{"formula": "C dangling bond (backed by three Si) with added OH near the interface of SiO2 on the polar faces of 4H-SiC", "case": "d = 0.9 Å into 4H-SiC, interface 2: SiO2/C-face 4H-SiC(000-1)", "xc": "TASK", "remark": "one site in one model; shallow levels aren't counted; a lower structure may be missing", "stable charge state across the 4H-SiC band gap [e]": 0.00}